{"formula": "substitutional nitrogen impurity (N_O) in amorphous In-Ga-Zn-O of composition In:Ga:Zn = 1:1:4", "case": "charge +1, as N bonded to an O, with O bonded to Zn at 2.16 Å, In at 2.32 Å, and N bonded to Ga at 1.91 Å, Zn at 2.08 Å, In at 2.12 Å", "xc": "r2SCAN", "remark": "a learned potential made the glass", "O–N bond distance [Å]": 1.504, "maximum harmonic wavenumber ν̃_max of the defect atoms, host held fixed [1/cm]": 816, "AIM charge q(O) of that atom [e]": -0.85, "AIM charge q(N) of that atom [e]": -0.92}